DFT results

Zn17Lu2 [R-3m], +1.6% biaxial strain in the (0001) plane by DFT (PBEsol) → lattice strain perpendicular to the (0001) planes -0.834 %
PtFe2 [P-3m1] by DFT (PBEsol) → formation enthalpy 0.0 eV/atom
SnSi2O6 [C2] by rigid-ion Morse (force field) → average volume per atom 15 Å3/atom
L21 AlFe2Ta by DFT (PBE) → Poisson's ratio (Voigt–Reuss–Hill average) 0.239, polycrystalline longitudinal sound velocity 6.315 km s⁻¹, transverse wave speed cT in a polycrystalline solid 3.696 km s⁻¹, Debye characteristic temperature from elastic data 519.3 K